formula	system	theory	remark	result
isolated system of one neutral copper atom and one neutral rhenium atom	spin treatment: unrestricted, state: lowest found	scalar-relativistic r2SCAN	-	Nα − Nβ at R = 0.9 Å 2; Nα − Nβ at R = 1 Å 2; Nα − Nβ at R = 1.1 Å 2; Nα − Nβ at R = 1.2 Å 4; Nα − Nβ at R = 1.3 Å 4; Nα − Nβ at R = 1.4 Å 4
isolated system of one neutral nitrogen atom and one neutral cesium atom	spin treatment: unrestricted, state: lowest found	scalar-relativistic r2SCAN	-	Nα − Nβ at R = 0.2 Å 2; Nα − Nβ at R = 0.25 Å 2; Nα − Nβ at R = 0.3 Å 0.00; Nα − Nβ at R = 0.35 Å 0.00; Nα − Nβ at R = 0.4 Å 0.00; Nα − Nβ at R = 0.45 Å 0.00
isolated system of one neutral carbon atom and one neutral barium atom	spin treatment: unrestricted, state: lowest found	scalar-relativistic r2SCAN	-	Nα − Nβ at R = 0.15 Å 2; Nα − Nβ at R = 0.2 Å 2; Nα − Nβ at R = 0.25 Å 2; Nα − Nβ at R = 0.3 Å 0.00; Nα − Nβ at R = 0.35 Å 0.00; Nα − Nβ at R = 0.4 Å 0.00
isolated system of one neutral potassium atom and one neutral manganese atom	spin treatment: unrestricted, state: lowest found	scalar-relativistic r2SCAN	-	Nα − Nβ at R = 0.5 Å 0.00; Nα − Nβ at R = 0.6 Å 0.00; Nα − Nβ at R = 0.7 Å 0.00; Nα − Nβ at R = 0.8 Å 0.00; Nα − Nβ at R = 0.9 Å 0.00; Nα − Nβ at R = 1 Å 2
an isolated pair of neutral P and Rh atoms	lowest electronic state found, spin-unrestricted	scalar-relativistic CCSD(T)	unlike r2SCAN's	Nα − Nβ at R = 0.7 Å 0.00; Nα − Nβ at R = 1.3 Å 0.00; Nα − Nβ at R = 2 Å 0.00
isolated system of one neutral helium atom and one neutral argon atom	spin treatment: unrestricted, state: lowest found	scalar-relativistic Hartree-Fock	unlike r2SCAN's	Nα − Nβ at R = 0.125 Å 2; Nα − Nβ at R = 0.25 Å 2; Nα − Nβ at R = 0.9 Å 2
isolated system of one neutral iron atom and one neutral iridium atom	spin treatment: unrestricted, state: lowest found	scalar-relativistic r2SCAN	-	Nα − Nβ at R = 1.3 Å 1; Nα − Nβ at R = 1.4 Å 1; Nα − Nβ at R = 1.5 Å 5; Nα − Nβ at R = 1.6 Å 5; Nα − Nβ at R = 1.8 Å 5; Nα − Nβ at R = 2 Å 5
isolated system of one neutral titanium atom and one neutral tin atom	spin treatment: unrestricted, state: lowest found	scalar-relativistic CCSD(T)	unlike r2SCAN's	Nα − Nβ at R = 0.5 Å 4; Nα − Nβ at R = 2 Å 0.00; Nα − Nβ at R = 2.4 Å 0.00
isolated system of one neutral neon atom and one neutral manganese atom	spin treatment: unrestricted, state: lowest found	scalar-relativistic Hartree-Fock	unlike r2SCAN's	Nα − Nβ at R = 0.35 Å 1; Nα − Nβ at R = 0.4 Å 3; Nα − Nβ at R = 0.9 Å 3; Nα − Nβ at R = 1.2 Å 5; Nα − Nβ at R = 1.3 Å 5
isolated system of one neutral hydrogen atom and one neutral tantalum atom	spin treatment: unrestricted, state: lowest found	scalar-relativistic r2SCAN	-	Nα − Nβ at R = 0.7 Å 2; Nα − Nβ at R = 0.8 Å 2; Nα − Nβ at R = 0.9 Å 4; Nα − Nβ at R = 1 Å 4; Nα − Nβ at R = 1.1 Å 4; Nα − Nβ at R = 1.2 Å 4
isolated system of one neutral magnesium atom and one neutral chromium atom	spin treatment: unrestricted, state: lowest found	scalar-relativistic CCSD(T)	unlike r2SCAN's	Nα − Nβ at R = 1.3 Å 6; Nα − Nβ at R = 1.4 Å 6; Nα − Nβ at R = 1.5 Å 6
an isolated pair of neutral Cu and In atoms	lowest electronic state found, spin-unrestricted	scalar-relativistic r2SCAN	-	Nα − Nβ at R = 2.2 Å 0.00
an isolated pair of neutral Br and In atoms	lowest electronic state found, spin-unrestricted	scalar-relativistic MP2	unlike r2SCAN's	Nα − Nβ at R = 0.6 Å 0.00
isolated system of one neutral sodium atom and one neutral cesium atom	spin treatment: unrestricted, state: lowest found	scalar-relativistic r2SCAN	-	Nα − Nβ at R = 3.25 Å 0.00
isolated system of one neutral tantalum atom and one neutral osmium atom	spin treatment: unrestricted, state: lowest found	scalar-relativistic Hartree-Fock	unlike r2SCAN's	Nα − Nβ at R = 0.6 Å 3
isolated system of one neutral chlorine atom and one neutral lanthanum atom	spin treatment: unrestricted, state: lowest found	scalar-relativistic r2SCAN	-	Nα − Nβ at R = 1.5 Å 2; Nα − Nβ at R = 1.6 Å 2; Nα − Nβ at R = 1.8 Å 0.00; Nα − Nβ at R = 2 Å 2; Nα − Nβ at R = 2.2 Å 2
isolated system of one neutral barium atom and one neutral lanthanum atom	spin treatment: unrestricted, state: lowest found	scalar-relativistic r2SCAN	-	Nα − Nβ at R = 0.8 Å 3; Nα − Nβ at R = 0.9 Å 3; Nα − Nβ at R = 1 Å 3; Nα − Nβ at R = 1.1 Å 3; Nα − Nβ at R = 1.2 Å 3; Nα − Nβ at R = 1.3 Å 3
isolated system of one neutral vanadium atom and one neutral yttrium atom	spin treatment: unrestricted, state: lowest found	scalar-relativistic r2SCAN	-	Nα − Nβ at R = 0.6 Å 0.00; Nα − Nβ at R = 0.7 Å 0.00; Nα − Nβ at R = 0.8 Å 0.00; Nα − Nβ at R = 0.9 Å 0.00; Nα − Nβ at R = 1 Å 2; Nα − Nβ at R = 1.1 Å 2
isolated system of one neutral helium atom and one neutral krypton atom	spin treatment: unrestricted, state: lowest found	scalar-relativistic r2SCAN	-	Nα − Nβ at R = 2.8 Å 0.00; Nα − Nβ at R = 3 Å 0.00
isolated system of one neutral lithium atom and one neutral niobium atom	spin treatment: unrestricted, state: lowest found	scalar-relativistic Hartree-Fock	unlike r2SCAN's	Nα − Nβ at R = 0.3 Å 4; Nα − Nβ at R = 0.5 Å 0.00; Nα − Nβ at R = 1.3 Å 6; Nα − Nβ at R = 1.4 Å 6
neutral gas-phase Ti atom	lowest-energy spin-unrestricted solution found	scalar-relativistic r2SCAN	r2SCAN's free Ti atom has a configuration that isn't the lowest in CCSD(T)	net number of unpaired spins 4; highest occupied orbital energy -2.77 eV
isolated system of one neutral nickel atom and one neutral germanium atom	spin treatment: unrestricted, state: lowest found	scalar-relativistic ωB97M-V	unlike r2SCAN's	Nα − Nβ at R = 0.4 Å 0.00; Nα − Nβ at R = 0.8 Å 0.00
isolated system of one neutral beryllium atom and one neutral nickel atom	spin treatment: unrestricted, state: lowest found	scalar-relativistic PBE0	unlike r2SCAN's	Nα − Nβ at R = 0.25 Å 0.00; Nα − Nβ at R = 0.3 Å 0.00; Nα − Nβ at R = 0.35 Å 0.00; Nα − Nβ at R = 0.4 Å 0.00; Nα − Nβ at R = 0.45 Å 0.00; Nα − Nβ at R = 0.5 Å 0.00
isolated system of one neutral magnesium atom and one neutral mercury atom	spin treatment: unrestricted, state: lowest found	scalar-relativistic Hartree-Fock	unlike r2SCAN's	Nα − Nβ at R = 1.1 Å 4; Nα − Nβ at R = 1.6 Å 2; Nα − Nβ at R = 1.8 Å 2